| Compound | Case | Functional | Bader partial charge on the reacting Co atom in the transition-state structure [e] | Bader partial charge on the reacting O atom in the transition-state structure [e] | Bader partial charge on the reacting Mo atom in the transition-state structure [e] | Bader partial charge on the reacting N atom in the transition-state structure [e] |
|---|---|---|---|---|---|---|
| native cobalt oxide, modelled as wurtzite CoO(0001) with 5.7 bridging OH/nm² | reaction Mo(NMe2)4 → Mo(NMe2)3* + NMe2* (with further changes of bonds; Mo(NMe2)4 = tetrakis(dimethylamido)molybdenum), 1.40 nm² cell | r2SCAN+rVV10 | 1.22 | -1.26 | 2.28 | -1.18 |